When Ga₄HgSb₄Te in No. 160 is calculated with r²SCAN, the aa component of the lattice thermal conductivity tensor at 300 K (BTE with r2SCAN force constants) is 4.56 W m-1 K-1, the b-axis lattice thermal conductivity at 300 K from the Boltzmann transport equation with r2SCAN is 4.56 W m-1 K-1, the c-axis κ_lat at 300 K from first-principles Boltzmann transport (r²SCAN) is 1.14 W m-1 K-1, the phonon MFP at 50% of cumulative κ_L at 300 K from the Boltzmann transport equation with r2SCAN is 27.1 nm, the mean κ_lat at 300 K with no phonon–isotope scattering (r2SCAN phonon BTE) is 3.47 W m-1 K-1 and the fractional four-phonon contribution to the inverse lifetime of heat-carrying phonons at 300 K from Boltzmann transport theory at the r2SCAN level is 21.2 %.
We ran r²SCAN on the (11-23) surface of Cu2HfGa in P63/mmc and found that its surface energy σ is 2.0 J/m2.